Within MACE-MPA-0 (machine-learned potential), tetragonal AgBiCaO4 (I-4) is found to have a formation enthalpy of -1.28 eV atom⁻¹.
orthorhombic ClH4K5 (Immm) (same cell size and shape as Rb5H4Cl) was studied in SOGGA, where its lowest optical-branch frequency at the BZ center (negative for an imaginary mode) equals 31.92 cm-1, its ε∞ (isotropic average) equals 2.661 and its static refractive index n(0) averaged over directions equals 1.631.
trigonal CRuTiV (P-3m1) was studied in DFT-PBEsol, where its room-temperature resistivity equals 41.3 μΩ cm.
monoclinic As3Hf3NP2Zr3 (Cm) was studied in DFT-r2SCAN, where its density of states N(E) averaged over approximately EF ± 0.4 eV equals 0.176 states/eV per atom, its maximum zone-centre vibrational frequency of the computational cell equals 415.8 cm-1 and its energy of mixing ΔE_mix (reference states: HfZrAsP and HfZrAsN, both in space group R3m) equals 44.51 meV atom⁻¹.
rhombohedral CrNb4 (R-3m) was studied in MACE-MPA-0 (machine-learned potential), where its incompressibility equals 204 GPa.
orthorhombic CdO3Sr2 (Immm) was studied in r2SCAN+D3(BJ), where its εs equals 26.0.
trigonal AuNiSn2 (P-3m1) was studied in PET-OMat-S (machine-learned potential), where its lowest optical-branch frequency at the BZ center (negative for an imaginary mode) equals 84.74 cm-1.
Within DFT (LDA), tetragonal MgWO4 (magnesium wolframate) (I41/a) is found to have an effective mass of electrons of 1.49 m_e.